Calculated properties

Calculations on beta-krypton difluoride in #136 with r2SCAN+D3(BJ) yield a formation energy of -0.07 eV/atom. Experimentally, KrF2 (solid) has a formation enthalpy of 18.8 kJ/mol (298 K).
With LAK, we obtain for Sn₃Si₃C₄Ge₂ in #8 (remark: doubtful: it includes the strain energy of another functional's geometry) a formation energy of 0.60 eV/atom.